r²SCAN predicts that BaPd6In6 [Immm] has an optical reflectivity R at 450 nm of 56 %, an optical reflectivity R at 550 nm of 62 %, an optical reflectivity R at 633 nm of 60 % and an optical reflectivity R at 650 nm of 60 %.

r²SCAN predicts that Mn2FeRh3 [P4/mmm] has an optical reflectivity R at 450 nm of 55 %, an optical reflectivity R at 550 nm of 59 %, an optical reflectivity R at 633 nm of 56 % and an optical reflectivity R at 650 nm of 56 %.

r²SCAN gives CaIrAs [I4_1md] an optical reflectivity R at 450 nm of 49 %, an optical reflectivity R at 550 nm of 50 %, an optical reflectivity R at 633 nm of 46 % and an optical reflectivity R at 650 nm of 47 %.

r²SCAN predicts that Zr5Ni2Ir [I4/mcm] has an optical reflectivity R at 450 nm of 52 %, an optical reflectivity R at 550 nm of 55 %, an optical reflectivity R at 633 nm of 58 % and an optical reflectivity R at 650 nm of 58 %.

r²SCAN gives RhPtGe2 [P21/m] an optical reflectivity R at 450 nm of 52 %, an optical reflectivity R at 550 nm of 52 %, an optical reflectivity R at 633 nm of 51 % and an optical reflectivity R at 650 nm of 51 %.

r²SCAN predicts that V3Mo2Ru [P4/mmm] has an optical reflectivity R at 450 nm of 59 %, an optical reflectivity R at 550 nm of 61 %, an optical reflectivity R at 633 nm of 63 % and an optical reflectivity R at 650 nm of 63 %.

r²SCAN predicts that HfIrPdIn [F-43m] has an optical reflectivity R at 450 nm of 40 %, an optical reflectivity R at 550 nm of 42 %, an optical reflectivity R at 633 nm of 35 % and an optical reflectivity R at 650 nm of 36 %.

r²SCAN gives Li4MgPt2In [P-4m2] an optical reflectivity R at 450 nm of 53 %, an optical reflectivity R at 550 nm of 76 %, an optical reflectivity R at 633 nm of 78 % and an optical reflectivity R at 650 nm of 78 %.